Calculated properties

Compound  Space group  Functional  Result
monoclinic Ba$_2$Mg$_6$Zn  C2/m, no. 12  r2SCAN  calculated band gap 0.0 eV
BaCuSnSb  Cmcm  r2SCAN+rVV10  states at the Fermi level 0.37 per eV per atom